DFT results

Task: estimate the DFT-PBEsol result for cleavage through a sheet of Sb on Fe sites in the (110) plane of Fe (Im-3m) (4.55 Sb per nm² or 1 per 4 primitive cells of the plane, neutral cell, cut between atomic planes 1.97 Å apart) (remark: not checked against measurements).
Answer: change in the rigid work of separation per Sb atom (from the pure crystal's) -1.81 eV, peak traction (in rigid separation) 32.4 GPa and relative change in the peak traction (from the pure crystal's) -19.9 %